DFT results

- gas-phase reaction RhOI2⁻ → RhOI + I⁻: ωB97M-V//ωB97X-D3(BJ) (remark: not checked against measurements; unsure, as CCSD(T) disagrees) dissociation energy at 0 K 2.41 eV